Compound	System	Method	¹⁴N nuclear quadrupole coupling constant [MHz]	Atomic spin population (Voronoi partitioning) [electrons]
aluminum nitride	substitutional Pd impurity at the Al site, charge -2, spin 1/2, about Cs symmetry, nucleus: N with 4 Al at 1.89 to 1.91 Å, 3.15 Å from the atom with the most spin	r²SCAN on HSE06 geometries	-0.09	0.028